r2SCAN run on magnesium gallium vanadium oxide (Mg2GaVO6) (space group R3) finished: stiffness matrix element C11 = 260 GPa, stiffness matrix element C12 = 99.8 GPa, stiffness matrix element C13 = 22.1 GPa, stiffness matrix element C33 = 172 GPa, stiffness matrix element C44 = 28.1 GPa, stiffness matrix element C14 = 40.1 GPa
r2SCAN run on Ca-Ni-Zn-Ga compound Ca2Ni4ZnGa3 (space group P-4m2) finished: mean atoms-in-molecules (AIM) charge on Ca = 1.41 e, mean atoms-in-molecules (AIM) charge on Ni = -0.59 e, mean atoms-in-molecules (AIM) charge on Zn = -0.03 e, mean atoms-in-molecules (AIM) charge on Ga = -0.13 e
r2SCAN run on Y3Mg3Pt2Ag (space group P-62m) finished: electric field gradient (EFG) Vzz at yttrium nuclei = 4.85 ×10²¹ V/m², asymmetry parameter of the electric field gradient at Y = 0.37, electric field gradient (EFG) Vzz at magnesium nuclei = 0.28 ×10²¹ V/m², asymmetry parameter of the electric field gradient at Mg = 0.61, Mg quadrupolar coupling constant CQ (absolute value) = 1.34 MHz, highest zero-field quadrupole resonance frequency of the Mg nuclei = 0.378 MHz
r2SCAN shifted to the HSE06 gap+SOC run on AlKPo2 (space group I4/mcm) finished: refractive index n (λ → ∞) = 2.77, ion-clamped dielectric constant = 7.67, refractive index n (λ = 589 nm) = 3.44, optical anisotropy Δn in the long-wavelength limit = 0.354, double refraction for 589 nm light = 0.666, photon energy at which the direct absorption coefficient reaches 1 μm⁻¹ = 1.83 eV